4H-tin disulfide, at 8 GPa
functional: rev-vdW-DF2
cell volume per atom: 19.8 Å^3/atom

C3 S8 (P-1, no. 2)
functional: HSE06+D3(BJ)
calculated direct gap Eg,dir: 2.552 eV